First-principles data

a collision-limit estimate on CCSD(T)//PBE0-D3(BJ) predicts that the gas-phase reaction In(dmap) → In + dmap (dmap: 1-dimethylamino-2-propoxo) (remark: not checked against measurements; spin-orbit coupling is treated only roughly) has an upper bound on log10(k∞/s⁻¹) at 200 °C of -25.6, an upper bound on log10(k∞/s⁻¹) at 300 °C of -18.2 and an upper bound on log10(k∞/s⁻¹) at 400 °C of -13.0.
a collision-limit estimate on ωB97M(2)//PBE0-D3(BJ) gives the gas-phase reaction [BiF3]2 → 2 BiF3 (remark: not checked against measurements) an upper bound on log10(k∞/s⁻¹) at 200 °C of 9.0, an upper bound on log10(k∞/s⁻¹) at 300 °C of 10.6 and an upper bound on log10(k∞/s⁻¹) at 400 °C of 11.6.
a collision-limit estimate on PBE0-D3(BJ) predicts that the gas-phase reaction SiF2Cl2 → SiF2Cl + Cl (remark: not checked against measurements) has an upper bound on log10(k∞/s⁻¹) at 200 °C of -34.1, an upper bound on log10(k∞/s⁻¹) at 300 °C of -25.1 and an upper bound on log10(k∞/s⁻¹) at 400 °C of -18.8.
a collision-limit estimate on ωB97M-V//PBE0-D3(BJ) gives the gas-phase reaction BH2(iPr) → BH2 + iPr (remark: not checked against measurements) an upper bound on log10(k∞/s⁻¹) at 200 °C of -27.0, an upper bound on log10(k∞/s⁻¹) at 300 °C of -19.0 and an upper bound on log10(k∞/s⁻¹) at 400 °C of -13.4.
a collision-limit estimate on r2SCAN-D4//PBE0-D3(BJ) predicts that the gas-phase reaction Ru(dmbd)(CO)3 → Ru(dmbd)(CO)2 + CO (dmbd: 2,3-dimethylbutadiene) (remark: not checked against measurements) has an upper bound on log10(k∞/s⁻¹) at 200 °C of -1.9, an upper bound on log10(k∞/s⁻¹) at 300 °C of 1.7 and an upper bound on log10(k∞/s⁻¹) at 400 °C of 4.2.
a collision-limit estimate on r2SCAN-D4//PBE0-D3(BJ) predicts that the gas-phase reaction ZnMeBr → ZnBr + Me (remark: not checked against measurements) has an upper bound on log10(k∞/s⁻¹) at 200 °C of -14.0, an upper bound on log10(k∞/s⁻¹) at 300 °C of -8.5 and an upper bound on log10(k∞/s⁻¹) at 400 °C of -4.5.
a collision-limit estimate on ωB97M-V//PBE0-D3(BJ) predicts that the gas-phase reaction NbCl4(OMe) → NbCl4 + OMe (remark: not checked against measurements; unsure, as CCSD(T) disagrees) has an upper bound on log10(k∞/s⁻¹) at 200 °C of -14.5, an upper bound on log10(k∞/s⁻¹) at 300 °C of -8.7 and an upper bound on log10(k∞/s⁻¹) at 400 °C of -4.7.
a collision-limit estimate on PBE0-D3(BJ) gives the gas-phase reaction HfCl3(StBu) → HfCl3 + StBu (remark: not checked against measurements) an upper bound on log10(k∞/s⁻¹) at 200 °C of -22.2, an upper bound on log10(k∞/s⁻¹) at 300 °C of -15.0 and an upper bound on log10(k∞/s⁻¹) at 400 °C of -9.9.
a collision-limit estimate on PBE0-D3(BJ) gives the gas-phase reaction CuCp(NH3) → CuCp + NH3 (remark: not checked against measurements) an upper bound on log10(k∞/s⁻¹) at 200 °C of -0.3, an upper bound on log10(k∞/s⁻¹) at 300 °C of 2.5 and an upper bound on log10(k∞/s⁻¹) at 400 °C of 4.5.
a collision-limit estimate on ωB97M-V//PBE0-D3(BJ) gives the gas-phase reaction WEtCl5 → WCl5 + Et (remark: not checked against measurements; spin-orbit coupling is treated only roughly; at the collision or kT/h limit) an upper bound on log10(k∞/s⁻¹) at 400 °C of 13.1.
a collision-limit estimate on ωB97M(2)//PBE0-D3(BJ) gives the gas-phase reaction [Ti(SMe)4]2 → 2 Ti(SMe)4 (remark: not checked against measurements) an upper bound on log10(k∞/s⁻¹) at 200 °C of 6.0, an upper bound on log10(k∞/s⁻¹) at 300 °C of 8.6 and an upper bound on log10(k∞/s⁻¹) at 400 °C of 10.4.
a collision-limit estimate on r2SCAN-D4//PBE0-D3(BJ) gives the gas-phase reaction As(SiMe3)3 → As(SiMe3)2 + SiMe3 (remark: not checked against measurements) an upper bound on log10(k∞/s⁻¹) at 200 °C of -10.7, an upper bound on log10(k∞/s⁻¹) at 300 °C of -5.2 and an upper bound on log10(k∞/s⁻¹) at 400 °C of -1.4.
a collision-limit estimate on r2SCAN-D4//PBE0-D3(BJ) predicts that the gas-phase reaction Mg(iPr)Cl → MgCl + iPr (remark: not checked against measurements) has an upper bound on log10(k∞/s⁻¹) at 200 °C of -1.6, an upper bound on log10(k∞/s⁻¹) at 300 °C of 1.9 and an upper bound on log10(k∞/s⁻¹) at 400 °C of 4.3.
a collision-limit estimate on PBE0-D3(BJ) gives the gas-phase reaction CoF3 → CoF2 + F (remark: not checked against measurements) an upper bound on log10(k∞/s⁻¹) at 200 °C of -15.8, an upper bound on log10(k∞/s⁻¹) at 300 °C of -10.2 and an upper bound on log10(k∞/s⁻¹) at 400 °C of -6.3.
a collision-limit estimate on ωB97M(2)//PBE0-D3(BJ) predicts that the gas-phase reaction Nb(O)Me3 → Nb(O)Me2 + Me (remark: not checked against measurements; a structure keeps a stray imaginary mode) has an upper bound on log10(k∞/s⁻¹) at 200 °C of -15.8, an upper bound on log10(k∞/s⁻¹) at 300 °C of -9.9 and an upper bound on log10(k∞/s⁻¹) at 400 °C of -5.7.
a collision-limit estimate on PBE0-D3(BJ) predicts that the gas-phase reaction Ta(OEt)5 → Ta(OEt)4 + OEt (remark: not checked against measurements) has an upper bound on log10(k∞/s⁻¹) at 200 °C of -24.1, an upper bound on log10(k∞/s⁻¹) at 300 °C of -16.2 and an upper bound on log10(k∞/s⁻¹) at 400 °C of -10.6.
a collision-limit estimate on ωB97M-V//PBE0-D3(BJ) predicts that the gas-phase reaction Ti(MeCp)(OH)3 → Ti(MeCp)(OH)2 + OH (remark: not checked against measurements) has an upper bound on log10(k∞/s⁻¹) at 200 °C of -23.8, an upper bound on log10(k∞/s⁻¹) at 300 °C of -16.5 and an upper bound on log10(k∞/s⁻¹) at 400 °C of -11.4.
a collision-limit estimate on PBE0-D3(BJ) predicts that the gas-phase reaction Nb(SiH3)Cl4 → NbCl4 + SiH3 (remark: not checked against measurements) has an upper bound on log10(k∞/s⁻¹) at 200 °C of 3.1, an upper bound on log10(k∞/s⁻¹) at 300 °C of 5.7 and an upper bound on log10(k∞/s⁻¹) at 400 °C of 7.5.
a collision-limit estimate on PBE0-D3(BJ) gives the gas-phase reaction Sn(NMe2)4 → Sn(NMe2)3 + NMe2 (remark: not checked against measurements) an upper bound on log10(k∞/s⁻¹) at 200 °C of -2.7, an upper bound on log10(k∞/s⁻¹) at 300 °C of 1.4 and an upper bound on log10(k∞/s⁻¹) at 400 °C of 4.2.
a collision-limit estimate on ωB97M-V//PBE0-D3(BJ) gives the gas-phase reaction Ti(NHtBu)4 → Ti(NHtBu)3 + NHtBu (remark: not checked against measurements) an upper bound on log10(k∞/s⁻¹) at 200 °C of -15.7, an upper bound on log10(k∞/s⁻¹) at 300 °C of -9.3 and an upper bound on log10(k∞/s⁻¹) at 400 °C of -4.8.
a collision-limit estimate on ωB97M(2)//PBE0-D3(BJ) predicts that the gas-phase reaction InCl2(NHMe) → InCl2 + NHMe (remark: not checked against measurements) has an upper bound on log10(k∞/s⁻¹) at 200 °C of -10.2, an upper bound on log10(k∞/s⁻¹) at 300 °C of -5.2 and an upper bound on log10(k∞/s⁻¹) at 400 °C of -1.6.
a collision-limit estimate on r2SCAN-D4//PBE0-D3(BJ) predicts that the gas-phase reaction In(OAc) → In + OAc (remark: not checked against measurements; spin-orbit coupling is treated only roughly) has an upper bound on log10(k∞/s⁻¹) at 200 °C of -27.7, an upper bound on log10(k∞/s⁻¹) at 300 °C of -20.0 and an upper bound on log10(k∞/s⁻¹) at 400 °C of -14.6.
a collision-limit estimate on ωB97M-V//PBE0-D3(BJ) predicts that the gas-phase reaction AlMe2(OPh) → AlMe2 + OPh (remark: not checked against measurements) has an upper bound on log10(k∞/s⁻¹) at 200 °C of -29.1, an upper bound on log10(k∞/s⁻¹) at 300 °C of -20.7 and an upper bound on log10(k∞/s⁻¹) at 400 °C of -14.8.
a collision-limit estimate on ωB97M-V//PBE0-D3(BJ) predicts that the gas-phase reaction GeF4(PMe3) → GeF4 + PMe3 (remark: not checked against measurements) has an upper bound on log10(k∞/s⁻¹) at 200 °C of 9.4, an upper bound on log10(k∞/s⁻¹) at 300 °C of 10.9 and an upper bound on log10(k∞/s⁻¹) at 400 °C of 11.9.
a collision-limit estimate on r2SCAN-D4//PBE0-D3(BJ) predicts that the gas-phase reaction Zn(dmamp)2 → Zn(dmamp) + dmamp (dmamp: 1-dimethylamino-2-methyl-2-propoxo) (remark: not checked against measurements) has an upper bound on log10(k∞/s⁻¹) at 200 °C of -19.6, an upper bound on log10(k∞/s⁻¹) at 300 °C of -12.3 and an upper bound on log10(k∞/s⁻¹) at 400 °C of -7.2.
a collision-limit estimate on r2SCAN-D4//PBE0-D3(BJ) predicts that the gas-phase reaction PtCl2(cod) → PtCl2 + cod (cod: 1,5-cyclooctadiene) (remark: not checked against measurements; spin-orbit coupling is treated only roughly) has an upper bound on log10(k∞/s⁻¹) at 200 °C of -14.4, an upper bound on log10(k∞/s⁻¹) at 300 °C of -8.5 and an upper bound on log10(k∞/s⁻¹) at 400 °C of -4.4.
a collision-limit estimate on CCSD(T)//PBE0-D3(BJ) gives the gas-phase reaction FeCl2 → FeCl + Cl (remark: not checked against measurements; a ground state's spin is unsure; a large T1 diagnostic) an upper bound on log10(k∞/s⁻¹) at 200 °C of -37.6, an upper bound on log10(k∞/s⁻¹) at 300 °C of -28.2 and an upper bound on log10(k∞/s⁻¹) at 400 °C of -21.5.
a collision-limit estimate on PBE0-D3(BJ) predicts that the gas-phase reaction ZnH(SiMe3) → ZnH + SiMe3 (remark: not checked against measurements) has an upper bound on log10(k∞/s⁻¹) at 200 °C of -11.6, an upper bound on log10(k∞/s⁻¹) at 300 °C of -6.5 and an upper bound on log10(k∞/s⁻¹) at 400 °C of -2.9.
a collision-limit estimate on ωB97M-V//PBE0-D3(BJ) gives the gas-phase reaction Cu(acac)(PMe3) → Cu(acac) + PMe3 (acac: acetylacetonato) (remark: not checked against measurements) an upper bound on log10(k∞/s⁻¹) at 200 °C of -0.7, an upper bound on log10(k∞/s⁻¹) at 300 °C of 2.6 and an upper bound on log10(k∞/s⁻¹) at 400 °C of 4.8.
a collision-limit estimate on r2SCAN-D4//PBE0-D3(BJ) predicts that the gas-phase reaction HfF4(C2H4) → HfF4 + C2H4 (remark: not checked against measurements) has an upper bound on log10(k∞/s⁻¹) at 200 °C of 12.7.
a collision-limit estimate on CCSD(T)//PBE0-D3(BJ) predicts that the gas-phase reaction HfCl3 → HfCl2 + Cl (remark: not checked against measurements) has an upper bound on log10(k∞/s⁻¹) at 200 °C of -37.5, an upper bound on log10(k∞/s⁻¹) at 300 °C of -28.1 and an upper bound on log10(k∞/s⁻¹) at 400 °C of -21.5.
a collision-limit estimate on r2SCAN-D4//PBE0-D3(BJ) predicts that the gas-phase reaction ZnCl(NSi2H6) → ZnCl + NSi2H6 (NSi2H6: disilylamido) (remark: not checked against measurements) has an upper bound on log10(k∞/s⁻¹) at 200 °C of -20.2, an upper bound on log10(k∞/s⁻¹) at 300 °C of -13.4 and an upper bound on log10(k∞/s⁻¹) at 400 °C of -8.6.